With r2SCAN+rVV10, we obtain for the etch step (*Ge)2SiF2 + F(g) → (*Ge)SiF3 + *Ge• (F• breaking the Si-Ge back bond, from the Si side; once the site has reacted with 1 F2) on F-terminated Si0.5Ge0.5(100)-(2×1) surface with one F per dimer atom (starting geometry around one Si atom: Si-F bonds of 1.58 and 1.59 Å, Si-Ge bonds of 2.37 and 2.37 Å, in a cell of 1.22 nm²) (remark: a structure isn't fully relaxed; its electronic state is in doubt; one random arrangement of the alloy) a difference in zero-point vibrational energy between the product and the separated reactants of 0.06 eV. With ωB97M-V/SMD//B3LYP-D4, we obtain for the fourth transition state in the aqueous oxidation of the Si-H bond of Si(NH2)3-H (a cluster model of hydrogen-rich nitride or polysilazane) by H2O2 (3 further explicit waters, etchant at 1 mol/L, multistep oxidation; at this point: 2 H transfers) a Si(central)–H(leaving) Wiberg index of 0.78, an IAO partial charge of the central Si of 1.48 e and an IAO partial charge of the leaving hydrogen atom of -0.28 e. Calculations on a 6-atom Rh nanocluster on a bare rutile TiO2(110) support (lowest total energy among the structures sampled, no cluster-surface reaction) with rev-vdW-DF2 (remark: the same calculation in r2SCAN+rVV10 missed its lab check; depends on the slab's thickness) yield an energy per atom to break the cluster up completely into isolated adatoms on the surface of 1.34 eV, an adatom detachment energy (one atom, final state an isolated adatom) of 1.53 eV, a formation energy per atom relative to the bulk metal of 1.92 eV, a cohesive energy per atom of the adsorbed cluster, including its bonding to the surface, vs. free atoms (positive = bound) of 4.19 eV, an E_4 + E_2 − E_N (adsorbed clusters, N the total number of atoms) of 2.19 eV and an E_3 + E_3 − E_N (adsorbed clusters, N the total number of atoms) of 3.02 eV. Calculations on Si on N's site in wurtzite AlN (P63mc) (charge 0, spin 1/2, about C1 symmetry, nucleus: Al with 4 N at 1.87 to 1.90 Å, 4.84 Å from the atom with the most spin, mean of 2 alike) with DFT-HSE06 yield a N↑ − N↓ in the atom's Voronoi cell of 0.006 electrons, a s-orbital spin population in the atom's PAW sphere of 0.001 electrons, a local p-channel spin population (PAW-sphere projection) of 0.003 electrons and an atomic d spin population ρ_d (PAW sphere) of 0.002 electrons.